LaInGa (space group P6_3/mmc) / PET-OMAD-S (machine-learned potential) / lowest optical phonon frequency at Γ (imaginary shown as negative): -62.71 1/cm
Cd3SSeTe (space group Imm2) / MACE-MPA-0 (machine-learned potential) / lowest optical phonon frequency at Γ (imaginary shown as negative): 35.04 1/cm
MnRh2Cu6 (space group C2/m) / SevenNet-0 (machine-learned potential) / lowest optical phonon frequency at Γ (imaginary shown as negative): 103.8 1/cm
V9Nb4 (space group R-3m) / PBEsol / lowest optical phonon frequency at Γ (imaginary shown as negative): 77.18 1/cm
C34H28N4 (space group C2/m) / r2SCAN+D3(BJ) / lowest optical phonon frequency at Γ (imaginary shown as negative): 30.39 1/cm
Li2ZnSiTe4 (space group I-4) / PET-OMat-S+D3(BJ) (machine-learned potential) / lowest optical phonon frequency at Γ (imaginary shown as negative): 42.02 1/cm
LiAlC4N4 (space group P-43m) / WC / lowest optical phonon frequency at Γ (imaginary shown as negative): 49.65 1/cm
Cr2Fe (space group Fmmm) / MEAM (force field) / lowest optical phonon frequency at Γ (imaginary shown as negative): 112.3 1/cm
AuS2TaO7 (space group Cmcm) / MACE-MPA-0+D3(BJ) (machine-learned potential) / lowest optical phonon frequency at Γ (imaginary shown as negative): -102.9 1/cm
SrGeF6 (space group R-3) / SevenNet-0 (machine-learned potential) / lowest optical phonon frequency at Γ (imaginary shown as negative): 71.66 1/cm
Nd3Pt2In3 (space group P-62m) / SevenNet-0 (machine-learned potential) / lowest optical phonon frequency at Γ (imaginary shown as negative): 56.06 1/cm
PtSeO4 (space group Cmcm) / LDA / lowest optical phonon frequency at Γ (imaginary shown as negative): 73.66 1/cm
SrMg5 (space group P6/mmm) / r²SCAN / lowest optical phonon frequency at Γ (imaginary shown as negative): 74.03 1/cm
Ti2V2C3 (space group R-3m) / PET-OMat-S (machine-learned potential) / lowest optical phonon frequency at Γ (imaginary shown as negative): 117.0 1/cm
Al2B2PAs3 (space group Cm) / PET-OMat-S (machine-learned potential) / lowest optical phonon frequency at Γ (imaginary shown as negative): 79.49 1/cm
MnCo4Al2Cd (space group Pmmm) / PBEsol / lowest optical phonon frequency at Γ (imaginary shown as negative): 73.78 1/cm
CaMgCu2P2 (space group P-3m1) / MACE-MPA-0 (machine-learned potential) / lowest optical phonon frequency at Γ (imaginary shown as negative): 84.64 1/cm
NbCu2 (space group I4/mmm) / HSE06 / lowest optical phonon frequency at Γ (imaginary shown as negative): 150.5 1/cm
Ag7Ni3 (space group C2/m) / PET-OMat-S (machine-learned potential) / lowest optical phonon frequency at Γ (imaginary shown as negative): 43.22 1/cm
CS14 (space group R-3m), at 1.5 GPa / HSE06+D3 / lowest optical phonon frequency at Γ (imaginary shown as negative): 31.41 1/cm
Mo2W5 (space group R-3m) / EAM (force field) / lowest optical phonon frequency at Γ (imaginary shown as negative): 139.6 1/cm
Ba3HfMn2O9 (space group P3m1) / SevenNet-l3i5 (machine-learned potential) / lowest optical phonon frequency at Γ (imaginary shown as negative): 96.20 1/cm
Au2HgSiS3Se (space group Cm) / r²SCAN / lowest optical phonon frequency at Γ (imaginary shown as negative): 17.06 1/cm
Sr2ZrNi3Sb4 (space group P-4m2) / PBEsol / lowest optical phonon frequency at Γ (imaginary shown as negative): 39.06 1/cm